compound & case & functional & remark & result \\
\hline
amorphous SiO2 with 4.1 OH/nm² & Mo(C6H6)2 adsorbed on a full inhibitor layer of bis(dimethylamino)dimethylsilane (bound by SiMe2(NMe2)2 + H* → SiC4H12N* + C2H7N; 2.1 per nm²), less one molecule per cell,, supercell area of 1.45 nm² & transition-state theory on optB88-vdW//r2SCAN+rVV10 & not checked against measurements; a structure isn't fully relaxed; one patch of a glass that a learned potential made; the reference layer relaxed to a lower form; the slab has a lower form; with estimated vibrations & activation energy for molecular desorption from the Arrhenius equation at 250 °C 0.85 eV; lg(k_des/s⁻¹), molecular desorption, T = 150 °C 6.3; lg(k_des/s⁻¹), molecular desorption, T = 250 °C 8.3; lg(k_des/s⁻¹), molecular desorption, T = 350 °C 9.6 \\
amorphous HfO2 with 6.7 OH/nm² & (cyclopentadienyl)tris(dimethylamido)hafnium adsorbed on a full inhibitor layer of HCOOH (bound by HCOOH + OH* → CHO2* + H2O; 6.7 per nm²), less one molecule per cell,, supercell area of 1.19 nm² & transition-state theory on HSE06-D3(BJ)//r2SCAN+rVV10 & not checked against measurements; one patch of a glass that a learned potential made; with estimated vibrations & activation energy for molecular desorption from the Arrhenius equation at 250 °C 0.99 eV; lg(k_des/s⁻¹), molecular desorption, T = 150 °C 7.3; lg(k_des/s⁻¹), molecular desorption, T = 250 °C 9.6; lg(k_des/s⁻¹), molecular desorption, T = 350 °C 11.1 \\
bare Ru(0001) & methoxo(methyl)bis(methylcyclopentadienyl)hafnium adsorbed on a full inhibitor layer of bis(dimethylamino)dimethylsilane (bound by SiMe2(NMe2)2 → SiC6H17N2* + ½ H2; 1.9 per nm²), less one molecule per cell,, 1.57 nm² cell & transition-state theory on rev-vdW-DF2//r2SCAN+rVV10 & not checked against measurements; with estimated vibrations & activation energy for molecular desorption from the Arrhenius equation at 250 °C 1.28 eV; lg(k_des/s⁻¹), molecular desorption, T = 150 °C 6.1; lg(k_des/s⁻¹), molecular desorption, T = 250 °C 9.0; lg(k_des/s⁻¹), molecular desorption, T = 350 °C 11.0 \\
amorphous Al2O3 with 7.2 OH/nm² & WCl5 adsorbed on a full inhibitor layer of bis(dimethylamino)dimethylsilane (bound by SiMe2(NMe2)2 + H* → SiC4H12N* + C2H7N; 1.8 per nm²), less one molecule per cell,, supercell area of 1.11 nm² & transition-state theory on r2SCAN+rVV10 & not checked against measurements; one patch of a glass that a learned potential made; the slab has a lower form; with estimated vibrations & activation energy for molecular desorption from the Arrhenius equation at 400 °C 1.77 eV; log10 of the frequency factor for molecular desorption in s⁻¹ at 400 °C 18.1; lg(k_des/s⁻¹), molecular desorption, T = 250 °C 1.0; lg(k_des/s⁻¹), molecular desorption, T = 400 °C 4.8; lg(k_des/s⁻¹), molecular desorption, T = 550 °C 7.2 \\
amorphous Si3N4 film surface with NH2 and NH site densities of 4.3 and 4.3 nm⁻², respectively & tetrakis(dimethylamido)hafnium adsorbed on a full inhibitor layer of butylamine (bound by BuNH2 → C4H11N*; 1.7 per nm²), less one molecule per cell,, supercell area of 1.16 nm² & transition-state theory on r2SCAN+rVV10 & not checked against measurements; one patch of a glass that a learned potential made; the slab has a lower form; with estimated vibrations & activation energy for molecular desorption from the Arrhenius equation at 250 °C 1.48 eV; log10 of the frequency factor for molecular desorption in s⁻¹ at 250 °C 23.7; lg(k_des/s⁻¹), molecular desorption, T = 150 °C 6.1; lg(k_des/s⁻¹), molecular desorption, T = 250 °C 9.5; lg(k_des/s⁻¹), molecular desorption, T = 350 °C 11.7 \\
bare W(110) & tetrakis(dimethylamido)hafnium adsorbed on a full inhibitor layer of butanethiol (bound by BuSH → C4H9* + S* + ½ H2; 2.7 per nm²), less one molecule per cell,, 1.48 nm² cell & transition-state theory on r2SCAN+rVV10 & not checked against measurements; the inhibitors move aside, over an unknown barrier; with estimated vibrations & activation energy for molecular desorption from the Arrhenius equation at 250 °C 1.24 eV; log10 of the frequency factor for molecular desorption in s⁻¹ at 250 °C 23.7; lg(k_des/s⁻¹), molecular desorption, T = 150 °C 8.9; lg(k_des/s⁻¹), molecular desorption, T = 250 °C 11.7 \\
amorphous TiO2 with 4.1 OH/nm² & MoO2Cl2 adsorbed on a full inhibitor layer of (dimethylamino)trimethylsilane (bound by SiMe3(NMe2) + H* → SiC3H9* + C2H7N; 3.4 per nm²), less one molecule per cell,, supercell area of 1.46 nm² & transition-state theory on optB88-vdW//r2SCAN+rVV10 & not checked against measurements; one patch of a glass that a learned potential made; with estimated vibrations & activation energy for molecular desorption from the Arrhenius equation at 400 °C 0.83 eV; lg(k_des/s⁻¹), molecular desorption, T = 250 °C 10.6; lg(k_des/s⁻¹), molecular desorption, T = 400 °C 12.4 \\
bare TiN(100) & tricarbonyl(trimethylenemethane)ruthenium adsorbed on a full inhibitor layer of 1,2,4-triazole (bound by triazole → C2H2N3* + ½ H2; 5.6 per nm²), 1.78 nm² cell & transition-state theory on optB88-vdW//r2SCAN+rVV10 & not checked against measurements; with estimated vibrations & activation energy for molecular desorption from the Arrhenius equation at 250 °C 0.63 eV; lg(k_des/s⁻¹), molecular desorption, T = 150 °C 10.0; lg(k_des/s⁻¹), molecular desorption, T = 250 °C 11.5; lg(k_des/s⁻¹), molecular desorption, T = 350 °C 12.4 \\